Computed values

Task: estimate the RPBE on r²SCAN geometries result for Fe on Cu's site at the extrinsic stacking fault on (111) in Cu (Fm-3m) (remark: not checked against measurements).
Answer: segregation energy at the site closest to the fault plane (negative = bound) -0.001 eV